DFT results

In2SbGaAlAs5 (Cm) was studied in PBEsol (remark: doubtful: the cell and its end members may not have kept one structure), where its excess enthalpy over a mechanical mixture of Cm In$_{3}$GaAlAs$_{5}$ and Cm Sb$_{3}$GaAlAs$_{5}$ equals 68.94 meV per atom.